Simulation summary

La₂AuRuO₆ (lanthanum gold ruthenium oxide) [Pnnm]
functional: r2SCAN
magnetization M: 0.00 μ_B/atom

AgTe₂Br [C2]
functional: r2SCAN+rVV10
V/N: 32.2 Å³ per atom